With DFT-r2SCAN, we obtain for GaY3Zn2 (space group #164) (+2.4% biaxial strain in the (0001) plane) a strain normal to the (0001) plane of -0.905 %. Calculations on GaHfNi (space group #189) (-1.5% biaxial strain in the (0001) plane) with DFT-r2SCAN yield a strain normal to the (0001) plane of 2.199 %.